DFT results

Compound  Space group  Theory  Remark  top zone-centre optical mode [cm⁻¹]
rhombohedral Ti3NbCN3  #160  DFT-PBEsol  without LO-TO splitting  671